Computed values

SnHg2Se4 (P212121)
functional: r2SCAN+rVV10
ρ_calc: 6.95 g/cc
formation energy ΔE_cp relative to the most competing phases: 46 meV per atom
cohesive energy of the solid: 2.54 eV per atom
experiment: SnHg2Se4 (thiogallate (defect chalcopyrite), I-4): density = 7.03 g/cm³

BiTm6O12 (R-3)
functional: DFT (r2SCAN)
ρ_calc: 9.33 g/cc
formation energy ΔE_cp relative to the most competing phases: 15 meV per atom
DOS(E_F): 0.42 per eV per atom

AgSbO3 (Fd-3m)
functional: DFT (r2SCAN)
ρ_calc: 6.76 g/cc
formation energy ΔE_cp relative to the most competing phases: -53 meV per atom
cohesive energy of the solid: 3.91 eV per atom

AgCuAsP3 (P21/c)
functional: r2SCAN+rVV10
ρ_calc: 5.18 g/cc
formation energy ΔE_cp relative to the most competing phases: 55 meV per atom
cohesive energy of the solid: 3.55 eV per atom

Ta2Cu3Li3Te8 (R3m)
functional: DFT (r2SCAN)
ρ_calc: 5.50 g/cc
formation energy ΔE_cp relative to the most competing phases: 34 meV per atom
cohesive energy of the solid: 3.70 eV per atom

InGeSe3 (R-3)
functional: r2SCAN+rVV10
ρ_calc: 5.52 g/cc
formation energy ΔE_cp relative to the most competing phases: -44 meV per atom
cohesive energy of the solid: 3.48 eV per atom

Hf2OS3 (Pnma)
functional: r2SCAN+rVV10
ρ_calc: 6.94 g/cc
cohesive energy of the solid: 6.50 eV per atom

CdO2 (Pbca)
functional: DFT (r2SCAN)
ρ_calc: 6.35 g/cc
cohesive energy of the solid: 2.91 eV per atom

LiBC (R3m)
functional: vdW-DF3-opt2
ρ_calc: 2.03 g/cc

Au3MgBa3 (C2/m)
functional: DFT (r2SCAN)
ρ_calc: 7.58 g/cc
formation energy ΔE_cp relative to the most competing phases: 18 meV per atom
cohesive energy of the solid: 3.27 eV per atom
DOS(E_F): 0.66 per eV per atom

ZnGeS2 (P3m1)
functional: DFT (r2SCAN)
ρ_calc: 4.06 g/cc
formation energy ΔE_cp relative to the most competing phases: 118 meV per atom
cohesive energy of the solid: 3.34 eV per atom

Cr3VSi (R3m)
functional: DFT (r2SCAN)
ρ_calc: 6.31 g/cc
formation energy ΔE_cp relative to the most competing phases: 13 meV per atom
cohesive energy of the solid: 4.22 eV per atom